DFT results

- monoclinic hafnia [P2_1/c], pair made of a substitutional N impurity at the O site and a substitutional N impurity at the O site, charge -1, spin 1/2, on the O site with 4 Hf at a mean 2.20 Å and the O site with 4 Hf at a mean 2.20 Å, about Ci symmetry, nucleus: O with 3 Hf at 2.04 to 2.12 Å, 4.29 Å from the atom with the most spin, mean of 2 alike: PBEsol on HSE06 geometries (remark: this charge is never the stable one) isotropic part of the ¹⁷O hyperfine tensor -2.16 MHz, anisotropic part b of the ¹⁷O hyperfine interaction (A∥ = a_iso + 2b) -0.98 MHz, e²qQ/h for ¹⁷O -0.69 MHz, net unpaired spin inside the atomic Voronoi polyhedron 0.006 electrons
- c-indium(III) oxide, pair made of a H interstitial and an O self-interstitial, charge 0, spin 1/2, about C1 symmetry, nucleus: O with 4 In at 2.12 to 2.26 Å and 1 O at 2.42 Å, 2.42 Å from the atom with the most spin: PBEsol on HSE06 geometries (remark: this charge is never the stable one) isotropic part of the ¹⁷O hyperfine tensor -22.5 MHz, anisotropic part b of the ¹⁷O hyperfine interaction (A∥ = a_iso + 2b) -25.0 MHz, e²qQ/h for ¹⁷O -1.87 MHz, net unpaired spin inside the atomic Voronoi polyhedron 0.154 electrons